According to r2SCAN, hexagonal Re₆RhPt (P-6m2) has an optical dielectric constant (real part, 633 nm) of 9.1 and an ε_2 at 633 nm of 27.